{"compound": "orthorhombic Pb₂TiSnO₆", "space_group": "Pmm2, #25", "system": "-0.5% uniaxial strain along [100]", "method": "DFT (PBE)", "longest distance from Pb to its first shell of neighbours [Å]": 2.880, "mean transverse strain [%]": 0.514}
{"compound": "monoclinic TaNb₅C₃N₃", "space_group": "Cm, #8", "method": "DFT (PBEsol)", "density of states within about 0.4 eV of the Fermi level [states/eV per atom]": 0.386}
{"compound": "rock-salt MgO", "system": "+3% uniaxial strain along [111], other dimensions held", "method": "DFT (r2SCAN)", "mean electron effective mass [electron masses]": 0.35}
{"compound": "Cs4SnPbCl12", "space_group": "P4/mmm", "method": "HSEsol", "computed smallest direct gap [eV]": 2.783}
{"compound": "B20 CoSi", "system": "+1.5% shear strain between [001] and [110]", "method": "DFT (PBE)", "energy relative to the unstrained cell [meV/atom]": 0.915, "shear stress [GPa]": 1.806}
{"compound": "trigonal In₄Al₂N₃Sb₃", "space_group": "P3m1, #156", "method": "DFT (PBE)", "remark": "doubtful: it includes the strain energy of another functional's geometry", "formation energy [eV per atom]": 0.19}
{"compound": "monoclinic Au₂BiAsO₈", "space_group": "C2, #5", "system": "+3% uniaxial strain along [100]", "method": "PW91", "mean electron effective mass [electron masses]": 1.47}
{"compound": "Ru4GeSi", "space_group": "P-6m2", "method": "DFT (PBEsol)", "lattice constant a [Å]": 4.204, "lattice constant c [Å]": 5.247, "density [g/cm³]": 10.45, "mean distance to the nearest neighbour [Å]": 2.479, "shortest distance from Ge to its first shell of neighbours [Å]": 2.427, "longest distance from Ge to its first shell of neighbours [Å]": 2.768}